Calculated properties

Calculations on the (010) surface of Ta3MnRu4 (Pmmm) (ending in TaMnRu2 over Ta2Ru2) with r2SCAN yield a WF of 4.62 eV. Calculations on the (10-2) face of monoclinic PrAl3(BO3)4 (O (out of 3 O) termination above half a layer of B4O6, 2 O (out of 3 O) and PrAl3) with r2SCAN yield a surface energy per unit area of 1.54 J/m2. With HSE06, we obtain for Al on Zn's site in MgZnSe2 (P-4m2) (remark: further charges may be stable) a (+1/0) defect level above the top of the valence band of 2.90 eV and a (+1/0) defect level below the bottom of the conduction band of 0.04 eV. With r2SCAN+rVV10, we obtain for the (210) face of luzonite-type In0.75Ga0.25As (P-43m) (half a layer of InGa termination above As) an energy of occupied surface states above the valence band maximum of 0.38 eV and an isotropic part of the surface stress tensor (positive for tension) of 1.1 N/m. With r2SCAN+rVV10, we obtain for the neutral point defect v_Cs in double perovskite Cs2AgAuCl6 (I4/mmm) (cesium chemical potential at its upper limit) an E_form of 5.21 eV. Calculations on the point defect H_i in monoclinic ordered Ga0.25Al0.75N (Pm) with DD-RSH-CAM yield a (+1/-1) defect level above the top of the valence band of 3.66 eV and a (+1/-1) defect level below the bottom of the conduction band of 2.04 eV. With r2SCAN with HSE06 band edges, we obtain for the point defect v_N in hexagonal Sr3GaN3 (P6_3/m) (remark: further charges may be stable) an unpaired electron number in the q = +2 state of 1 and an unpaired electron number in the q = +1 state of 0.00. Calculations on the point defect Tb_Sr in rhombohedral Ba6SrZr(BO3)6 (R-3) (at the chemical potential limit most favorable to the defect) with r2SCAN with HSE06 band edges (remark: further charges may be stable) yield a formation energy for EF in the middle of the band gap of -1.07 eV. With r2SCAN+rVV10, we obtain for the (10-1) face of monoclinic Ba2GeTe2S2 (P2_1/m) (Ba termination above Te and 2 S) an isotropic part of the surface stress tensor (positive for tension) of 0.1 N/m. With r2SCAN+rVV10, we obtain for the (001) surface of CuSeO4·5H2O (P-1) (ending in half a plane of Cu over O) a vertical relaxation of surface copper (negative towards the centre of the slab) of -0.65 Å. Calculations on the point defect In_Cd in cubic ordered Mg0.25Cd0.75O (P-43m) (at the chemical potential limit most favorable to the defect) with r2SCAN with HSE06 band edges (remark: Its formation energy is below zero at every Fermi level, so either the crystal takes up this defect in bulk, or a competing phase that would limit it isn't listed) yield a formation energy in the +1 charge state with the Fermi level at the valence band maximum of -2.38 eV and a formation energy in the 0 charge state with the Fermi level at the valence band maximum of -0.58 eV. With r2SCAN, we obtain for the (001) face of delta-NbNi3 (2 Ni termination above Ni) a vertical relaxation of surface nickel (negative towards the centre of the slab) of -0.08 Å.